Simulation summary

According to PET-OMat-S (machine-learned potential), SrCa3Zn6Ga2 [No. 160] has a lowest ω_opt(Γ) (< 0 if imaginary) of 49.31 cm-1.
At the PET-OMat-S+D3(BJ) (machine-learned potential) level, CTe2 [No. 205] (under 6 GPa) shows a lowest ω_opt(Γ) (< 0 if imaginary) of -105.5 cm-1.
At the PET-OMat-S (machine-learned potential) level, SrMgZnGa2 [No. 119] (under 2 GPa) shows a lowest ω_opt(Γ) (< 0 if imaginary) of 88.66 cm-1.
At the r2SCAN level, TaRuCo [P63/mmc] (+3% uniaxial strain along [0001]) shows a lowest ω_opt(Γ) (< 0 if imaginary) of 92.93 cm-1.